Crystal; Case; Theory; Remark; Result
thermal ALD of Ir on Ir(111) from Ir(C2H4)2(acac), then O2; doses: 10 Pa for 2 s then 100 Pa for 10 s, with 5 s purges, acac: acetylacetonate; a mean-field microkinetic model on r2SCAN+rVV10//rev-vdW-DF2 (worse than guessing on published processes); "this model missed its lab check; the model has no sink for the precursor's carbon, so any that stays limits growth; no growth of Ir, with solid C favoured; that may be false, as this functional puts deposition too far uphill; not yet steady"; net number of Ir atoms deposited per unit area per cycle at 100 °C 0.012 atoms/nm²
thermal ALD of IrSi on Si-terminated IrSi(011) (axes b < a < c) from Ir(acac)(CO)2, then SiH4; doses: 10 Pa for 2 s then 100 Pa for 10 s, with 5 s purges, acac: acetylacetonate; a mean-field microkinetic model on optB88-vdW//rev-vdW-DF2 (worse than guessing on published processes); "this model missed its lab check; growth from the precursor alone may be false; the precursor already loosens a ligand as it lands; the model has no sink for the precursor's carbon, so any that stays limits growth; saturation is unsure, as dense layers rebuild the surface; self-limited growth, off the film's composition, with solid SiO2 favoured"; "net number of Ir atoms deposited per unit area per cycle at 300 °C 5.8 atoms/nm²; net number of Si atoms deposited per unit area per cycle at 300 °C 9.7 atoms/nm²"